Computed values

Within rev-vdW-DF2, YScAg$_{4}$ (space group Cmmm) is found to have a mean density of states in a window of roughly ±0.2 eV centred on E$_{F}$ of 0.433 states/eV per atom.
Ga2Al10As3P5Sb4 (space group Cm) was studied in HSE06 (remark: doubtful: it includes the strain energy of another functional's geometry), where its ΔE$_{mix}$ vs. P3m1 GaAl$_{5}$As$_{4}$Sb$_{2}$ and P3m1 GaAl$_{5}$P$_{4}$Sb$_{2}$ equals 4.494 meV/atom.